First-principles data

Task: estimate the DD-PBE0 on HSE06 geometries result for a vacancy of Si in beta-Si3N4 (P63/m) (charge -3, spin 1/2, about Cs symmetry, nucleus: Si with 4 N at 1.66 to 1.76 Å, 3.7 Å from the atom with the most spin, mean of 2 alike) (remark: the isotropic part lacks core polarization).
Answer: ²⁹Si isotropic hyperfine coupling constant 2.08 MHz and anisotropic HF interaction constant b for ²⁹Si (defined by A∥ = a + 2b) -1.16 MHz

Q: What does HSE give for the B_{i} defect in zinc-blende SiGe (F-43m) (an ordered alloy, charge 0, spin 1/2, about Cs symmetry, nucleus: Si with 1 B at 1.96 Å and 3 Ge at 2.38 to 2.47 Å, 2.92 Å from the atom with the most spin) (remark: this charge is never the stable one; the isotropic part lacks core polarization)?
A: The ²⁹Si isotropic hyperfine coupling constant is -60.2 MHz and the anisotropic HF interaction constant b for ²⁹Si (defined by A∥ = a + 2b) is -0.59 MHz.

Task: estimate the DD-PBE0 on HSE06 geometries result for H_{i}–F_{O} in sinoite (disilicon dinitride oxide) (charge -1, spin 1/2, about Cs symmetry, nucleus: Si with 1 O at 1.64 Å and 3 N at 1.72 to 1.73 Å, 3.07 Å from the atom with the most spin, mean of 2 alike) (remark: this charge is never the stable one; the isotropic part lacks core polarization).
Answer: ²⁹Si isotropic hyperfine coupling constant -21.1 MHz and anisotropic HF interaction constant b for ²⁹Si (defined by A∥ = a + 2b) -1.30 MHz

Q: What does HSE give for interstitial C in 4H-SiC (P63mc) (4H polytype, charge -1, spin 1/2, about Cs symmetry, nucleus: Si with 4 C at 1.78 to 1.90 Å, 2.53 Å from the atom with the most spin, mean of 2 alike) (remark: the isotropic part lacks core polarization)?
A: The ²⁹Si isotropic hyperfine coupling constant is -105 MHz and the anisotropic HF interaction constant b for ²⁹Si (defined by A∥ = a + 2b) is -7.39 MHz.